{"formula": "triclinic Mg₃NbO₅", "sg": "P1", "xc": "r2SCAN meta-GGA", "density [g/cm³]": 4.38, "energy above competing phases [meV/atom]": 45, "cohesive energy [eV/atom]": 5.76}
{"formula": "trigonal Nb₈V₃N₁₂", "sg": "P3̄1m", "xc": "r2SCAN meta-GGA", "shear modulus [GPa]": 184, "Young's modulus [GPa]": 457}
{"formula": "tetragonal NaCr₄N₄(130) surface", "sg": "I4/m", "xc": "r2SCAN meta-GGA", "surface energy [J/m²]": 1.1}
{"formula": "tetragonal FePd₂Au", "sg": "P4/mmm", "xc": "r2SCAN meta-GGA", "bulk modulus [GPa]": 176}